PET-MAD-S 1.6 (machine-learned potential) gives SrHfBi₂Sb₂ (#39) an energy of formation of -0.38 eV/atom.

DFT (PBEsol) gives Fe₂PtNi₉ (#123) an energy of formation of -0.07 eV/atom.